Calculated properties

compound  system  theory  remark  result
the reaction SiH2CH3* → CH3* + SiH2* on Si-terminated TiSi(210) (axes b < c < a)  -  harmonic transition-state theory on r2SCAN+rVV10//rev-vdW-DF2  the same calculation in rev-vdW-DF2 missed its lab check on barriers  base-10 logarithm of the forward reaction rate constant in s⁻¹ at 200 °C -1.8; base-10 logarithm of the forward reaction rate constant in s⁻¹ at 300 °C 0.7; base-10 logarithm of the forward reaction rate constant in s⁻¹ at 400 °C 2.6; log10 of the reverse rate coefficient in s⁻¹ per surface site at 300 °C, for unit coverages of the reacting species 6.9
SiH3(ads) → SiH2(ads) + H(ads) on Ti5Si3(0001) with mixed Si/Ti termination  -  harmonic transition-state theory on RPBE//rev-vdW-DF2  the program warned about an electronic state  base-10 logarithm of the forward reaction rate constant in s⁻¹ at 200 °C 5.5; base-10 logarithm of the forward reaction rate constant in s⁻¹ at 300 °C 6.8; base-10 logarithm of the forward reaction rate constant in s⁻¹ at 400 °C 7.7
the reaction Ru(PhEt)* + O* → Ru* + cyclo[C(CH2CH3)CH(O)CHCHCHCH]* on Ru(10-15)  PhEt: ethylbenzene  harmonic transition-state theory on RPBE//rev-vdW-DF2  the barrier may be too low, as DFT didn't follow the whole path; a much lower path may exist; only an estimate, as no saddle converged  base-10 logarithm of the per-site forward rate constant in s⁻¹ at 200 °C and unit coverages -13.9; base-10 logarithm of the per-site forward rate constant in s⁻¹ at 300 °C and unit coverages -8.9; base-10 logarithm of the per-site forward rate constant in s⁻¹ at 400 °C and unit coverages -5.5; log10 of the reverse rate coefficient in s⁻¹ per surface site at 300 °C, for unit coverages of the reacting species 8.5
CHNH* → CNH* + H* on the Si-terminated TaSi2(10-12) surface  -  harmonic transition-state theory on optB88-vdW//rev-vdW-DF2  the same calculation in rev-vdW-DF2 missed its lab check on barriers; the surface itself rearranges  base-10 logarithm of the forward reaction rate constant in s⁻¹ at 200 °C 3.0; base-10 logarithm of the forward reaction rate constant in s⁻¹ at 300 °C 4.9; base-10 logarithm of the forward reaction rate constant in s⁻¹ at 400 °C 6.2; log10 of the reverse rate coefficient in s⁻¹ per surface site at 300 °C, for unit coverages of the reacting species 4.6
the reaction CH2CHCH* → C2H2* + CH2* on Si-terminated NiSi2(111)  -  harmonic transition-state theory on optB88-vdW//rev-vdW-DF2  the same calculation in rev-vdW-DF2 missed its lab check on barriers  base-10 logarithm of the forward reaction rate constant in s⁻¹ at 200 °C -6.9; base-10 logarithm of the forward reaction rate constant in s⁻¹ at 300 °C -3.4; base-10 logarithm of the forward reaction rate constant in s⁻¹ at 400 °C -0.9; log10 of the reverse rate coefficient in s⁻¹ per surface site at 300 °C, for unit coverages of the reacting species 5.2
the reaction AlH2(acac)* → AlH2* + acac* on Al/Rh-terminated RhAl(110)  acac: acetylacetonate  harmonic transition-state theory on RPBE//rev-vdW-DF2  the barrier may be too low, as DFT didn't follow the whole path  base-10 logarithm of the forward reaction rate constant in s⁻¹ at 200 °C -30.7; base-10 logarithm of the forward reaction rate constant in s⁻¹ at 300 °C -23.0; base-10 logarithm of the forward reaction rate constant in s⁻¹ at 400 °C -17.6; log10 of the reverse rate coefficient in s⁻¹ per surface site at 300 °C, for unit coverages of the reacting species -1.7; reactive sticking coefficient at 300 °C (log10) -21.1
reaction Ir(C2H4)2(Cp)* → Ir(cyclo[CCHCHCHCH])(C2H4)2* + H* on Ir(111)  -  harmonic transition-state theory on RPBE//rev-vdW-DF2  the barrier may be too low, as DFT didn't follow the whole path; no saddle, as the path falls straight to the products; the reactant is unbound in this method, so this means little  base-10 logarithm of the forward reaction rate constant in s⁻¹ at 200 °C 10.4; base-10 logarithm of the forward reaction rate constant in s⁻¹ at 300 °C 10.9; base-10 logarithm of the forward reaction rate constant in s⁻¹ at 400 °C 11.3
reaction Al(N(CH3)2)2(Me-amd)* → Al(N(CH3)2)(Me-amd)* + N(CH3)2* on Al-terminated RuAl(100)  Me-amd: N,N'-dimethylacetamidinate  harmonic transition-state theory on optB88-vdW//rev-vdW-DF2  the same calculation in rev-vdW-DF2 missed its lab check on barriers  base-10 logarithm of the forward reaction rate constant in s⁻¹ at 200 °C 3.8; base-10 logarithm of the forward reaction rate constant in s⁻¹ at 300 °C 5.6; base-10 logarithm of the forward reaction rate constant in s⁻¹ at 400 °C 6.8; log10 of the reverse rate coefficient in s⁻¹ per surface site at 300 °C, for unit coverages of the reacting species 8.5; reactive sticking coefficient at 300 °C (log10) 0.0